Calculated properties

monoclinic Sc5AlN6 in C2/m, #12 by r2SCAN => calculated smallest valence-to-conduction band gap at the same k-point 1.078 eV